crystal; case; method; isotropic HFCC for ¹³C [MHz]; b(¹³C) (where A∥ = a + 2b) [MHz]; net unpaired spin inside the atomic Voronoi polyhedron [electrons]
β-SiC; Pt on the Si site, 3C polytype, charge -1, spin 3/2, about Td symmetry, nucleus: C with 4 Si at 1.88 to 1.89 Å, 3.62 Å from the atom with the most spin, mean of 12 alike; PBEsol on HSE06 geometries; 2.00; 0.10; 0.009
cubic diamond (C); substitutional Tc, charge +1, spin 1, about Td symmetry, nucleus: C with 4 C at 1.52 to 1.54 Å, 5.06 Å from the atom with the most spin, mean of 12 alike; DD-PBE0 on HSE06 geometries; 0.70; 0.17; 0.001